{"formula": "zinc-blende GaP", "sg": "F-43m", "case": "interstitial W", "xc": "HSE06", "minimum W–Ga interatomic distance in charge state +2 [Å]": 2.53, "minimum W–Ga interatomic distance in charge state +1 [Å]": 2.50, "minimum W–Ga interatomic distance in charge state 0 [Å]": 2.50}